Simulation summary

Calculations on the (017) face of Ni2RhIr2 [Immm, no. 71] with r²SCAN yield a work function Φ of 4.94 eV. With r²SCAN, we obtain for the (105) face of Na4Pd2O [I4/mmm, no. 139] a work function Φ of 2.49 eV. Calculations on the (110) face of TaCoNiB2 [I-4m2, no. 119] (without spin polarization) with r²SCAN yield a work function Φ of 4.35 eV. With r²SCAN, we obtain for the (01-18) surface of Ca3YO4 [R-3m] a work function Φ of 2.72 eV.